DFT results

* ZrNi₄Ag (space group F-43m, #216), neutral Ag vacancy (VAg), 24-atom cell, μi = μi(pure element): MS0 (remark: doubtful: it includes the strain energy of another functional's geometry) formation energy 1.85 eV
* Ba6Sr2Pd (space group Fm-3m), neutral N interstitial, 36-atom cell: DFT-r2SCAN (remark: doubtful: the moment doesn't fit the electron count, so bands are partly filled on this k-mesh) net spin moment of the cell 2.263 μB, largest spin moment on one atom 0.038 μB
* Mg₄RhGa (space group I4/mcm, #140), substitutional Zn on the Ga site (ZnGa), 1-in-4 replacement: SevenNet-0 (machine-learned potential) substitution energy 0.29 eV
* CoNiZnGe (space group F-43m), neutral Ge-on-Ni antisite, 32-atom cell: DFT-r2SCAN density of states within about 0.4 eV of the Fermi level 0.382 states/eV per atom, spin polarisation near the Fermi level -26.99 %, net spin moment of the cell 11.73 μB, largest spin moment on one atom 1.326 μB
* Cd5ZnS2Se4 (space group Cm): DFT-r2SCAN lattice constant a 15.62 Å, lattice constant b 4.214 Å, lattice constant c 10.06 Å
* Cd₂HgS₂Te(100) surface (space group Imm2, #44), 12.9 Å thin film: HISS computed band gap 2.23 eV
* LaCuAuGe₂(100) surface (space group I-4m2, #119), 8.5 Å thin film: r2SCAN+rVV10+SOC density of states within about 0.2 eV of the Fermi level 0.414 states/eV per atom
* Ca₂Ag₄ZnGa₃ (space group C222, #21), substitutional In on the Ga site (InGa) (4-fold site), 1-in-9 replacement: DFT-PBEsol substitution energy 0.06 eV
* Ti2MnFe (space group Fm-3m), (110) surface, 4.1 Å film: DFT-r2SCAN (remark: doubtful) surface energy 2.01 J/m²
* NdRhSi3 (space group I4mm), (100) surface, 4.2 Å film: mBEEF surface energy 1.25 J/m²
* Li4SrAs2 (space group R-3m), (11-20) surface, 8.7 Å film: SCAN (remark: doubtful: it includes the strain energy of another functional's geometry) surface energy 0.82 J/m²
* Fe₅Pt₄Ni(110) surface (space group Pmmm, #47), 6.5 Å thin film: DFT-HSE06 computed band gap 0.00 eV
* Ga₃Al₂P₂Sb₃ (space group Cm, #8): DFT-r2SCAN volume 25.2 Å³ per atom
* Ti₃MoAl₂(10-10) surface (space group P-3m1, #164), 3.9 Å thin film: DFT-r2SCAN work function 4.02 eV
* Mn (space group Pm-3n), (111) surface, 6.6 Å film: MEAM (force field) surface energy 1.47 J/m²
* D019 Ti₃Sn (space group P6₃/mmc, #194), substitutional Pb on the Sn site (PbSn), 1-in-6 replacement: SCAN (remark: doubtful: it includes the strain energy of another functional's geometry) substitution energy 0.75 eV